Computed values

formula  method  remark  energy change on exchange with a top-layer atom [eV]
individual Al ad-atom on Al(111) whose topmost layer has one in four atoms replaced by Pb  r2SCAN+rVV10  the adatom is metastable, as it's lower once it enters or rearranges the surface; the added element's arrangement is assumed  -0.519
single W adatom on the Cu_0.75Ga_0.25 top layer of Cu(111)  r2SCAN+rVV10  functionals disagree on its spin; the added element's arrangement is assumed  -2.068